Simulation summary

MgB<sub>2</sub>SiN<sub>4</sub> [I-42m] | SevenNet-0 (machine-learned potential) (remark: without LO-TO splitting) | top optical phonon: 953 cm⁻¹
Hf<sub>3</sub>In<sub>2</sub> [R-3m] | PBEsol | volume: 21.1 Å³ per atom
TiSi<sub>4</sub>C<sub>5</sub> [R3m] | PBEsol | theoretical smallest direct gap: 1.238 eV
Nb<sub>5</sub>CoZn<sub>4</sub> [P4/mmm] | PBEsol (remark: doubtful) | net moment: 0.03 μB per atom
ordered AuIn<sub>0.5</sub>Ga<sub>0.5</sub>Te<sub>2</sub> [I-42m] | r2SCAN | lowest optical phonon at the zone centre (negative if imaginary): 12.27 cm⁻¹
Li2MnGeSe4 [I-42m], spins 120° spiral | HSE06 | net moment: 0.00 μB per atom
ZrVSi2O7 [C2], spins alternating (001) planes | PBEsol | volume: 11.6 Å³ per atom
SnTiH<sub>6</sub> [Fm-3m] | optB86b-vdW | density of states within about 0.2 eV of the Fermi level: 0.928 states/eV per atom | spin polarisation near the Fermi level: 83.91 % | largest spin moment on one atom: 1.264 μB